Computed values

| Formula | Symmetry | Case | Theory | Result |
|---|---|---|---|---|
| lithium iodide | P6₃mc | - | optB88-vdW | lowest optical phonon frequency at Γ (imaginary shown as negative) 30.58 cm^-1 |
| LiHgC12 | P6/mmm | - | DFT-PBEsol | lowest optical phonon frequency at Γ (imaginary shown as negative) 16.34 cm^-1 |
| cubic scandium nitride | - | under biaxial strain of +1.5% in the (001) plane | DFT (LDA) | lowest optical phonon frequency at Γ (imaginary shown as negative) 265.1 cm^-1 |
| Ag2ZnGeH8 | P3m1 | - | PET-MAD-S 1.6 (machine-learned potential) | lowest optical phonon frequency at Γ (imaginary shown as negative) -1033 cm^-1 |
| Si11 Sn5 | Pm | - | PET-MAD-S 1.6 (machine-learned potential) | lowest optical phonon frequency at Γ (imaginary shown as negative) 32.22 cm^-1 |
| zinc telluride | P6₄22 | - | DFT (LDA) | lowest optical phonon frequency at Γ (imaginary shown as negative) 47.33 cm^-1 |
| Ga1 In1 O3 | R3c | under biaxial strain of +0.8% in the (0001) plane | PET-MAD-S 1.6 (machine-learned potential) | lowest optical phonon frequency at Γ (imaginary shown as negative) 141.9 cm^-1 |
| Pt1 Ru1 | R3̄m | under biaxial strain of -0.5% in the (0001) plane | DFT-r2SCAN | lowest optical phonon frequency at Γ (imaginary shown as negative) 118.6 cm^-1 |
| MgZn2O3 | P-3m1 | +4.5% biaxial strain in the (0001) plane | DFT-PBEsol | lowest optical phonon frequency at Γ (imaginary shown as negative) 106.9 cm^-1; relative permittivity εr (electronic contribution, averaged over directions) 4.737 |
| 1T-platinum diselenide | P3̄m1 | - | DFT (LDA) | lowest optical phonon frequency at Γ (imaginary shown as negative) 162.8 cm^-1 |
| zirconium disulfide | - | freestanding sheet | DFT-PBEsol | lowest optical phonon frequency at Γ (imaginary shown as negative) 159.5 cm^-1 |
| MgZnSeTe | Pmm2 | +1.5% biaxial strain in the (001) plane, other dimensions held | PBEsol+U | lowest optical phonon frequency at Γ (imaginary shown as negative) 55.12 cm^-1 |
| Ga2 S1 Se1 | - | freestanding sheet | DFT-PBEsol | lowest optical phonon frequency at Γ (imaginary shown as negative) 60.77 cm^-1 |
| MoS2 | - | sheet, +3% uniaxial strain along a shortest lattice vector | DFT-PBE | lowest optical phonon frequency at Γ (imaginary shown as negative) 270.2 cm^-1 |
| Al2 P1 Sb1 | R3m | 8 GPa | SevenNet-l3i5+D3(BJ) (machine-learned potential) | lowest optical phonon frequency at Γ (imaginary shown as negative) 43.33 cm^-1 |
| TiO2-II | Pbcn | +1.6% uniaxial strain along [001], other dimensions held | MACE-MPA-0 (machine-learned potential) | lowest optical phonon frequency at Γ (imaginary shown as negative) 89.24 cm^-1 |